a-GeSe, reaction Ge-Se + HF → Ge-F + H-Se of one molecule with one Ge-Se bond, for one 2.55 Å Ge–Se bond chosen for its low-energy transition state, attacked Ge coordinated by 2 Se, leaving Se by 2 Ge, Ge–Se–Ge angle 107° / r²SCAN+rVV10 (remark: barely checked against measurements; a learned potential made the glass; probably about 0.2 eV too low, to judge by coupled cluster on molecules; the attacked bond doesn't fully break) / transition-state energy (relative to the free gas and the empty glass): 0.27 eV / activation barrier (from the molecule's lowest state beside the bond): 0.64 eV
wurtzite GaN (space group P63mc), Ge–vacancy complex (GeGa–VGa), total magnetic moment 2 μB for q = 0 and 1 μB for q = -1 / HISS (remark: this method missed its lab check) / transition level above valence band (0/-1): 1.89 eV / transition level below conduction band (0/-1): 2.17 eV
a-InGaO (In:Ga = 1:2), Ga atom (bonded to 4 O; to 5 O without the defect; 2.89 Å from the defect) at an O vacancy holding one H (charge +1; as H on metal; the missing O was bonded to 3 Ga; nearest metals Ga at 1.6 Å, Ga at 2.8 Å, Ga at 2.9 Å, In at 3.1 Å and Ga at 3.5 Å) / LAK on r²SCAN geometries (remark: such values missed their lab check; a learned potential made the glass; the sign means little, as η is near 1) / quadrupole coupling C_Q of ⁷¹Ga: -26.2 MHz
formation of RuH(CH2CHCHCH2)(CH3)(CO)2 from Ru(CH2CHCHCH2)(CO)2 and CH4 by gas-phase oxidative addition / CCSD(T)//ωB97X-D3(BJ) (remark: the same calculation in ωB97M-V missed its lab check on activation energies; its basis overbinds saddles with such heavy atoms, so the barrier is probably too low) / transition-state enthalpy at 298 K (relative to the separated reactants, singlet path, step 2 of 2): 49.0 kJ/mol
stibnite Sb2S3 (space group Pnma), Sc incorporated on the Sb sublattice (ScSb), 4c site, 5-fold coordinated by sulfur, average site–S distance 2.70 Å / r²SCAN+rVV10 with HSE06 band edges (remark: a further charge may be stable) / highest stable charge: 2 e / lowest stable charge: -2 e
neutral hydrolysis of the Hf–N bond of Hf(OH)3-NH2 (a model cluster for the oxidized hafnium nitride surface) in water, pure-water hydrolysis, 3 explicit water molecules added / ωB97M-V/SMD//B3LYP-D4 (remark: this method missed its lab check; the metal has fewer neighbors than in many solids, so may react far more easily than its film; the metal may hold too few waters; ωB97M-V's barriers on metals are below measured ones) / Gibbs energy barrier at 25 °C (largest rise from the reactants or any minimum reached first): 46.5 kJ/mol / log10 of the Eyring rate per bond in s⁻¹ (25 °C, in pure water): 4.6
one Ne atom on free-standing monolayer 1H-MoS2 with a vacancy of one Mo and three of its S neighbours (cut from the upper face) / HSE06-D3(BJ) on r²SCAN+rVV10 geometries (remark: r2SCAN+rVV10 missed its lab check on the few such cases measured; the defect has reconstructed, with an atom moved to another site) / adsorption energy (in its physisorption well on the upper side, negative if bound): -0.071 eV / adsorption energy (in its physisorption well on the way out below, negative if bound): -0.069 eV
bare Mo(110), C atom (in C5H5; bonded to H and 2 C, and to Mo of the surface) of the adsorbed product of the step CoCp2 → Co(C5H5)* + C5H5*, coverage 0.89 per nm² / RPBE ΔSCF on r²SCAN+rVV10 geometries (remark: not checked against measurements; the product may have lower forms) / core-level C 1s binding-energy shift (relative to C bonded to 4 H in gaseous CH4, after adding the adsorbate-free surface's work function): -2.32 eV